compound & case & lab value & functional & VBM depth below vacuum [eV] \\
\hline
Rh2O3(II)-type In$_{2}$O$_{3}$ & (010) surface, 8.3 Å slab & In2O3 (Ia-3): ionisation energy = 8.15 eV & HSE06@PBE & 7.61 \\